Simulation summary

r²SCAN predicts that an O atom (bonded to 2 In and 1 Ga; 3.56 Å from the defect) at an O vacancy holding one H (charge +1; as H on metal; the missing O was bonded to 4 In; nearest metals In at 2.1 Å, In at 2.2 Å, In at 2.3 Å, In at 3.0 Å and Ga at 3.3 Å) in amorphous ternary oxide containing indium and gallium in a mole ratio of 3 to 1 (remark: such values missed their lab check; a learned potential made the glass) has a ¹⁷O quadrupole coupling constant (C_Q) of 4.66 MHz and an asymmetry parameter η of the electric field gradient tensor of 0.77.
HSE gives Heusler Au₂ZrIn (Fm-3m) (r2SCAN-relaxed structure) a ballistic conductance per unit area across the (001) plane of 0.490 ×10¹⁵ S/m², a ballistic conductance per unit area across the (110) plane of 0.507 ×10¹⁵ S/m² and a ballistic conductance per unit area across the (111) plane of 0.544 ×10¹⁵ S/m².
HISS gives a vacancy of O next to interstitial H in bixbyite In2O3 (Ia-3) (net spin 1 μB at charge +2 and 0 μB at charge +1, in a metastable form at charge +2) (remark: one charge is never the lowest (negative U); the pair isn't bound at some charges; such values missed their lab check) a structural relaxation energy of the q = +2 state from the atomic positions of the q = +1 state of 2.56 eV.
a collision-limit estimate on PBE0-D3(BJ) predicts that the gas-phase reaction SiMe3(OEt) → SiMe2(OEt) + Me (remark: not checked against measurements) has a log₁₀ of the upper-bound high-pressure-limit rate coefficient in s⁻¹ at 200 °C of -22.5, a log₁₀ of the upper-bound high-pressure-limit rate coefficient in s⁻¹ at 300 °C of -15.3 and a log₁₀ of the upper-bound high-pressure-limit rate coefficient in s⁻¹ at 400 °C of -10.3.